TiSi2 (space group Fddd), C54 phase (b < a < c setting), uniaxial compressive stress along [100], all other stress components relaxed
functional: r²SCAN
remark: past the first instability in r2SCAN
lowest phonon frequency at 12% compressive strain (small-supercell wavevectors, translational modes excluded, negative if imaginary): -0.69 THz
lowest phonon frequency at 14% compressive strain (small-supercell wavevectors, translational modes excluded, negative if imaginary): -3.69 THz
lowest phonon frequency at 14.8% compressive strain (small-supercell wavevectors, translational modes excluded, negative if imaginary): -4.77 THz